Calculated properties

According to HSE, an arsenic-on-oxygen substitution in monoclinic zirconia (P2_1/c) (threefold O site, charge +5, As relaxed off the site, like an interstitial beside a vacancy) has an on-site force constant of As (softest direction) of 16.8 eV/Å², an on-site force constant of As (intermediate direction) of 24.1 eV/Å² and an on-site force constant of As (stiffest direction) of 43.4 eV/Å².